DFT results

* (010)-oriented ordered TiNiGe0.5Si0.5 surface (space group P21/m, No. 11), film 7.3 angstroms in thickness: r2SCAN mean distance to the nearest neighbour 2.362 Å, distance between the film's outermost nuclei 5.985 Å, shortest distance between two atoms 2.238 Å